| compound | symmetry | case | functional | remark | work function [eV] |
|---|---|---|---|---|---|
| La-Pd-Sn compound LaPd2Sn2 | C2/m, monoclinic | (010) surface, 10.2 Å film | vdW-DF-C09 | - | 3.83 |
| Sc-Zr-Ru-In compound ScZrRuIn | P4mm, tetragonal | (110) surface, 6.8 Å film | HISS | doubtful | 4.16 |
| KTl | P63/mmc | (10-10) surface, 13.9 Å film | LDA | doubtful | 2.59 |
| Ru-Ni compound Ru4Ni3 | - | (100) slab, about 8 Å thick ({221} on the underlying cubic axes) | optB86b-vdW | - | 4.83 |
| HfTiGe | I4/mmm | (001) surface, 14.7 Å film | r2SCAN | - | 3.29 |
| CuSnSb (copper tin antimonide) | F-43m, cubic | (110) surface, 6.9 Å film | PBEsol | doubtful | 4.35 |
| Ru2Co5 | R-3m | (10-11) surface, 11.0 Å film | r2SCAN+rVV10 | - | 4.72 |
| IrRhZnSi (iridium rhodium zinc silicide) | F-43m, cubic | (110) surface, 8.4 Å film | LDA | - | 5.02 |
| Sc3Ir2Sn | P4/mmm | (110) surface, 8.8 Å film | PBEsol | - | 3.90 |
| LaSc2NO2 | P-3m1, trigonal | (11-20) surface, 6.4 Å film | PBEsol | - | 2.55 |
| PbS2 (lead sulfide) | - | (010) slab, about 10 Å thick, with Mn for the outermost Pb | PBEsol+SOC | - | 4.94 |
| Rb2MnCu2Te4 | - | (110) film, about 8 Å thick (on the ordered crystal's own axes), with S for the outermost Te | LDA | - | 4.17 |
| BaAgGaGe2 | I-4m2 | (100) surface, 4.6 Å film | optB86b-vdW | - | 3.48 |
| Mg-Fe-Rh compound MgFe4Rh5 | P4/mmm, tetragonal | (110) surface, 6.3 Å film | HSE06 | - | 4.44 |
| Sr-Ca compound Sr4Ca3 | - | (110) slab, about 10 Å thick ({110} on the underlying cubic axes), with Y for the outermost Ca | HSE06 | - | 2.70 |
| Ta-Rh compound TaRh2 | I4_1/amd, tetragonal | (001) surface, 12.0 Å film | PBEsol | - | 4.84 |
| Zr2TaS6 (zirconium tantalum sulfide) | - | neutral vacant zirconium site (Va_Zr) in a sheet, 27-atom cell | PBEsol | - | 6.34 |
| Y-Ni-Cu compound YNi2Cu4 | - | (101) slab, about 8 Å thick (on the ordered crystal's own axes), with Pd for the outermost Cu | HSE03 | - | 4.63 |
| Ca4PtAu | C2/c | (001) surface, 10.9 Å film | HSE06 | - | 2.90 |
| Ti-Nb-W-Al compound TiNbWAl | P4mm, tetragonal | (110) surface, 9.2 Å film | rev-vdW-DF2 | - | 4.88 |
| Ag-Cu compound AgCu9 | P4/mmm, tetragonal | (110) surface, 5.5 Å film | PBEsol | - | 4.75 |
| ScAl2Si2 (scandium aluminum silicide) | P-3m1, trigonal | (0001) surface, 6.2 Å film | HSE06 | - | 4.22 |
| Sr2RhGa | R3m | (11-20) surface, 10.7 Å film | PBEsol | - | 2.95 |
| Hf4TiZn5 | P4/mmm | (101) surface, 9.5 Å film | r2SCAN | - | 4.01 |